First-principles data

Calculations on a (201̄)-oriented V₅Se₈ surface in C2/m, no. 12 with DFT-r2SCAN (remark: on (20−1), next to Se and V) yield a r2SCAN energy of N₂ fragments coadsorbed on neighboring sites of 2.44 eV.